Calculations on Ag4Au5 [I4/mmm, tetragonal] with r2SCAN yield a worst-axis ρ0λ of 11.8 ×10⁻¹⁶ Ω m².